Q: What does r²SCAN+rVV10 give for hexagonal BaLaS2 in P6_3/mmc?
A: The unscreened plasma energy of free electrons is 3.47 eV, the least unscreened plasma energy over polarisations is 3.38 eV, the lowest plasmon is 1.75 eV, the width of clear window above plasmon is 0.00 eV, the sunlight absorbed by an opaque piece is 64 % and the daylight through a 10 nm film is 82 %.

Task: estimate the r²SCAN result for monoclinic La8Al2Ge in C2/m.
Answer: unscreened plasma energy of free electrons 2.18 eV, least unscreened plasma energy over polarisations 1.81 eV, lowest plasmon 11.59 eV, plasmonic quality −ε1/ε2 at 633 nm 0.27, sunlight absorbed by an opaque piece 36 % and daylight through a 10 nm film 20 %